Simulation summary

Compound	Space group	System	Functional	Remark	Result
gas-phase dissociative ionization e⁻ + SiMeF2 → SiMeF⁺ + F + 2 e⁻	-	-	PBE0-D3(BJ)//ωB97X-D3(BJ)	not checked against measurements	thermodynamic energy threshold E_thr at 0 K 13.85 eV
Mo (110), bare	-	reaction MoCl5 → MoCl4* + Cl* at a full inhibitor layer of 2,2,6,6-tetramethyl-3,5-heptanedione (enol) (bound by Hthd → C11H19O2* + ½ H2; 1.3 per nm²), less one molecule per cell,, A = 1.54 nm², P = 10 Pa	transition-state theory on r2SCAN+rVV10	not checked against measurements; an upper limit; with estimated vibrations	log10 of the net turnover frequency in s⁻¹ at 250 °C, neglecting competing reactions 4.1; log10 of the net turnover frequency in s⁻¹ at 400 °C, neglecting competing reactions 4.1; log10 of the net turnover frequency in s⁻¹ at 550 °C, neglecting competing reactions 4.0
Sn(NMe2)4 adsorbed on hydroxylated hexagonal La2O3(0001), with 10.0 OH per nm²	-	molecular adsorption, coverage 0.83 nm⁻²	r2SCAN+rVV10	one of several forms of this termination; the surface is metastable, as it has a lower form; a bond of the surface opens	surface preparation energy (distortion to the adsorption geometry) 1.41 eV; adsorbate deformation energy 1.71 eV; interaction energy between the distorted adsorbate and distorted surface -4.80 eV; non-local van der Waals contribution to the adsorption energy -1.03 eV
amorphous mixed oxide of indium, gallium and zinc in the atomic proportions 5:1:6	-	H atom (of a hydroxyl; nearest O at 0.974 and 2.27 Å; its O has Zn at 2.05 Å (which has 4 O), In at 2.15 Å (4 O), Zn at 2.24 Å (5 O)) at interstitial H (charge -1; as a hydroxyl; nearest metals Zn at 2.4 Å, Zn at 2.5 Å, In at 2.5 Å, Zn at 2.5 Å and In at 2.9 Å)	HSE06 on r2SCAN geometries	such values missed their lab check, which had only other elements; a learned potential made the glass; metals trap two of the electrons, and in HSE06 such forms are almost never as stable as charge +1; includes a lasting rearrangement of the glass	nuclear quadrupole coupling constant C_Q of ²H 0.273 MHz; η_Q 0.04
gaseous Ti2(OiPr)4Cl4 in the saturated vapor over solid Ti2(OiPr)4Cl4	-	P21/c phase, molecular solid, 2 formula units in each primitive cell	PBE0-D4//rev-vdW-DF2	the same calculation in rev-vdW-DF2 missed its lab check on differences between like compounds; melting and decomposition are ignored; this method overstates metal-organics' vapor pressures, on average over tenfold; a very soft mode may overstate the entropy and pressure	molar fraction at a saturation vapour pressure of 1 Torr 2.6e-07
reaction Ru(C2H5)Cp(CO)2(g) + 5/2 N2H4(g) → Ru(s) + C2H4(g) + 5 HCN(g) + 2 CO(g) + 11/2 H2(g)	-	-	optB88-vdW//rev-vdW-DF2	this method missed its lab check, putting depositions too far uphill	E_elec(products) − E_elec(reactants) 7.41 eV; ΔG at 200 °C with each gas at 1 bar -1.09 eV; ΔG at 300 °C with each gas at 1 bar -2.51 eV; ΔG at 400 °C with each gas at 1 bar -3.94 eV
Al2La	Fd-3m	Al interstitial (Al_i)	r2SCAN meta-GGA	not checked against measurements	volume of migration 1.2 Å3; attempt frequency from Vineyard theory 1.6 THz; magnitude of the unstable-mode frequency at the saddle point 1.9 THz
gas-phase reaction [Sc(SMe)3]2 → 2 Sc(SMe)3	-	-	a collision-limit estimate on ωB97M(2)//PBE0-D3(BJ)	not checked against measurements	log10 of an upper bound on the high-pressure rate constant in s⁻¹ at 200 °C -9.3; log10 of an upper bound on the high-pressure rate constant in s⁻¹ at 300 °C -3.9; log10 of an upper bound on the high-pressure rate constant in s⁻¹ at 400 °C -0.2
the aqueous equilibrium [Zn(C6H5O2)(H2O)4]⁺ ⇌ [Zn(C6H4O2)(H2O)4] + H⁺	-	ligand, in any protonation state: catecholate	PBE0-D3(BJ)/SMD//B3LYP-D4 with 12 explicit outer waters	the same calculation in ωB97M-V/SMD missed its lab check; the method's mean absolute error on like measurements is 2.2 log units	−log₁₀ K_a (T = 25 °C) 7.4
heavily doped β-Ga2O3 (C2/m) in which Mo occupies 2.5% of the Ga positions (N_Mo = 9.5×10²⁰ cm⁻³)	-	periodically repeated neutral dopants, site with 6 O neighbors, r2SCAN lattice constants of the pristine host, no SOC	r2SCAN meta-GGA	not checked against measurements; other states lie between the host-like edges	theoretical occupied–unoccupied gap of the doped cell on the sampled k-grid 0.359 eV
Si4O5N2 glass	-	reaction Si-O + HF → Si-F + H-O of one molecule with one Si-O bond, for the bond with the lowest-energy transition state found	rev-vdW-DF2 on r2SCAN+rVV10 geometries	barely checked against measurements; a learned potential made the glass; probably about 0.2 eV too low, to judge by coupled cluster on molecules	barrier to reaction from the molecule's energetically most favourable state beside the bond 0.59 eV
fluorinated m-HfO2(-111) (18.3 F/nm²)	-	one impact of a neutral 5 eV H atom, incident along the normal, aimed at a point 0.1 Å from the highest Hf atom, on a line that passes 0.54 Å from F 1.8 Å above the top and 0.10 Å from Hf at the top, slab at 0 K, at the moment of the greatest force on the projectile	r2SCAN molecular dynamics	the total energy wasn't well conserved; one trajectory, not a mean	projectile kinetic energy 2.24 eV